{"compound": "cubic Pd", "space_group": "Fm-3m", "method": "LDA", "density of states within about 0.2 eV of the Fermi energy [states/eV per atom]": 2.280, "⟨vF⟩ [10⁵ m/s]": 2.881}
{"compound": "Ta8Co", "space_group": "I4/mmm", "system": "(110) surface, 6.8 Å film", "method": "HISS", "remark": "doubtful: it includes the strain energy of another functional's geometry", "E_surf [J/m2]": 3.03}
{"compound": "tetragonal BaAl2Te4 (100)", "space_group": "P4/nbm", "system": "thickness t = 12.7 Å", "method": "r²SCAN+D3(BJ)", "conduction band minimum below the vacuum level [eV]": 3.45}
{"compound": "CsRbHCl", "space_group": "R3m", "system": "neutral H vacancy, 28-atom cell, from the pure elements", "method": "optB88-vdW", "remark": "doubtful: it includes the strain energy of another functional's geometry", "formation energy E_f [eV]": 1.61}
{"compound": "hexagonal CdZn2S3", "space_group": "P6_3mc", "method": "r²SCAN+D3(BJ)", "computed widest gap in the density of states around EF [eV]": 2.081, "computed ε(lowest unoccupied) − ε(highest occupied) [eV]": 2.081}
{"compound": "tetragonal Ag4Zn5Al", "space_group": "P4/mmm", "method": "PET-MAD-S 1.6 (machine-learned potential)", "elastic stiffness constant C44 [GPa]": 19.37, "ν (Hill average)": 0.397, "longitudinal sound velocity vl (polycrystalline) [km/s]": 3.688, "S-wave velocity of the polycrystalline material [km/s]": 1.522, "Debye temperature (elastic) [K]": 205.6}
{"compound": "tetragonal LaAgMo2O8", "space_group": "I-4", "system": "Cu dopant on an Ag site (Cu_Ag), 1-in-4 replacement", "method": "r²SCAN", "computed widest gap in the density of states around EF [eV]": 1.274, "computed ε(lowest unoccupied) − ε(highest occupied) [eV]": 1.274}
{"compound": "monoclinic CsSbF4", "space_group": "C2", "method": "WC", "computed widest gap in the density of states around EF [eV]": 4.323, "computed ε(lowest unoccupied) − ε(highest occupied) [eV]": 4.323}
{"compound": "tetragonal Y5Ru4Ni (110)", "space_group": "P4/mmm", "system": "thickness t = 4.8 Å", "method": "GGA-PBEsol", "computed bandgap energy [eV]": 0.00}
{"compound": "orthorhombic LaCo2Zn5 (010)", "space_group": "Immm", "system": "thickness t = 10.8 Å", "method": "GGA-PBEsol", "E_surf [J/m2]": 1.33}
{"compound": "trigonal LaScNi2Ga2 (10-10)", "space_group": "P-3m1", "system": "thickness t = 14.7 Å", "method": "HSE12s", "remark": "doubtful: the cells may differ in a second way, such as a distortion that only some of them made, so their differences needn't come from the stated change", "E_vac − EF [eV]": 3.48}
{"compound": "tetragonal Tl2MnCl2Br4 (101)", "space_group": "I4/mmm", "system": "thickness t = 22.8 Å", "method": "GGA-PBEsol", "VBM depth below vacuum [eV]": 6.39}
{"compound": "Y2ZnO4", "space_group": "C2/m", "method": "HSE", "computed widest gap in the density of states around EF [eV]": 4.659, "computed ε(lowest unoccupied) − ε(highest occupied) [eV]": 4.659}
{"compound": "SrIrIn2", "space_group": "Cmcm", "system": "(001) surface, 12.1 Å film", "method": "HSE", "density of states within about 0.2 eV of the Fermi energy [states/eV per atom]": 0.473}
{"compound": "SrTl3", "system": "(111) film, about 8 Å thick", "method": "optB88-vdW", "E_vac − EF [eV]": 3.58}
{"compound": "rhombohedral bismuth", "system": "substitutional Al, 1-in-32 replacement", "method": "r²SCAN", "length of lattice vector a [Å]": 4.501, "c lattice constant [Å]": 12.44, "⟨dNN⟩ (dopant site, 6-fold coordination) [Å]": 3.229, "lattice volume change on a per-atom basis [%]": -1.154}
{"compound": "orthorhombic MgCd2SSe2 (100)", "space_group": "Imm2", "system": "thickness t = 12.6 Å", "method": "r²SCAN", "conduction band minimum below the vacuum level [eV]": 4.02}
{"compound": "monoclinic TiTa5 (001)", "space_group": "P2_1/m", "system": "thickness t = 16.0 Å", "method": "HISS", "remark": "doubtful: it includes the strain energy of another functional's geometry", "E_surf [J/m2]": 3.08}
{"compound": "orthorhombic CdHgZnS3", "space_group": "Pmm2", "system": "neutral interstitial H (H_i), 24-atom host supercell, chemical potentials taken from the elemental phases", "method": "PET-OMAD-S (machine-learned potential)", "formation energy E_f [eV]": 0.88}
{"compound": "orthorhombic FeIrCo4", "space_group": "Pmmm", "method": "GGA-PBEsol", "remark": "not the ground state", "density of states within about 0.4 eV of the Fermi energy [states/eV per atom]": 1.408, "spin polarisation of the electronic states near the Fermi level [%]": -18.38, "maximum spin magnetic moment on a single atom [μ_B]": 2.558}
{"compound": "tetragonal MgZnO2", "space_group": "P4/nmm", "system": "Cu dopant on a Zn site (Cu_Zn), 1-in-8 replacement", "method": "r²SCAN+D3(BJ)", "total magnetic moment per cell [μ_B]": 1, "maximum spin magnetic moment on a single atom [μ_B]": 0.669}
{"compound": "Al2SiTe", "space_group": "I-42d", "method": "PET-OMAD-S (machine-learned potential)", "elastic stiffness constant C44 [GPa]": 34.29, "ν (Hill average)": 0.289, "longitudinal sound velocity vl (polycrystalline) [km/s]": 5.163, "S-wave velocity of the polycrystalline material [km/s]": 2.814, "Debye temperature (elastic) [K]": 315.0}
{"compound": "tetragonal PtS", "space_group": "P4_2/m", "measured": "PtS (tetragonal, B17, P42/mmc): band gap = 0.64 eV (polycrystal, thermal gap, p-type)", "method": "DD-RSH-CAM", "computed widest gap in the density of states around EF [eV]": 1.234, "computed ε(lowest unoccupied) − ε(highest occupied) [eV]": 1.234}
{"compound": "rhombohedral BaGdO3 (10-10)", "space_group": "R-3c", "system": "thickness t = 7.1 Å", "method": "HSE12s", "remark": "doubtful: this k-mesh is coarse for a metal", "conduction band minimum below the vacuum level [eV]": 3.38}